With DD-PBE0 on HSE06 geometries, we obtain for an Al-site vacancy neighboring a Zr-for-Al substitution in aluminum nitride (AlN) (charge +1, spin 3/2, about Cs symmetry, nucleus: N with 2 Al at 1.84 to 1.85 Å and 1 Zr at 1.96 Å, 3.27 Å from the atom with the most spin) (remark: the ground state is unsure) a ¹⁴N Fermi contact hyperfine constant of 5.47 MHz, a ¹⁴N dipolar HFCC A_dip (A∥ = A_iso + 2A_dip) of 2.28 MHz and a N↑ − N↓ in the atom's Voronoi cell of 0.147 electrons.
Calculations on a Ga-site vacancy neighboring a Mn-for-Ga substitution in gallium nitride (GaN) (charge -3, spin 2, about Cs symmetry, nucleus: N with 1 Mn at 1.83 Å and 2 Ga at 1.87 Å, 1.83 Å from the atom with the most spin) with HSE06 (remark: may be spin-contaminated) yield a ¹⁴N Fermi contact hyperfine constant of -0.91 MHz, a ¹⁴N dipolar HFCC A_dip (A∥ = A_iso + 2A_dip) of -4.62 MHz, a C_Q(¹⁴N) of -2.03 MHz, a η_Q of 0.88, a N↑ − N↓ in the atom's Voronoi cell of -0.255 electrons and a local s-channel spin population (PAW-sphere projection) of -0.006 electrons.